Calculated properties

According to PBEsol, GaInAs2 on Ga2AsSb at +0% strain, cation first has a size of the barrier's strain of 0.213 %. At the PBEsol level, AlGa$_{3}$As$_{2}$Sb$_{2}$ strained by +0.25% and capped with AlInAs$_{2}$, cation layer first shows a size of the barrier's strain of 0.465 %. At the PBEsol level, InAs strained by +0% and capped with InP, cation layer first shows a size of the barrier's strain of 3.56 %. At the PBEsol level, SiGe$_{6}$Sn strained by −1.6% and capped with Al$_{3}$InP$_{2}$As$_{2}$, cation layer first shows a size of the barrier's strain of 0.248 %. At the PBEsol level, GaAs strained by +0.9% and capped with GaInP$_{2}$, cation layer first shows a size of the barrier's strain of 0.936 %. According to PBEsol, InAs strained by +0.8% and capped with AlIn$_{3}$As$_{2}$Sb$_{2}$, cation layer first has a size of the barrier's strain of 1.14 %. According to PBEsol, Ga3InPAs3 on GaAs at +0% strain, cation first has a size of the barrier's strain of 0.911 %. At the PBEsol level, Ga$_{3}$InAs$_{4}$ strained by +1% and capped with GaAs, cation layer first shows a size of the barrier's strain of 2.90 %.